DFT results

Formula; Space group; Method; Remark; Energy of mixing from NiAl and CuAl in the Pm-3m structure [meV/atom]
CuNiAl2; P4/mmm; r²SCAN; doubtful: it includes the strain energy of another functional's geometry; -38.72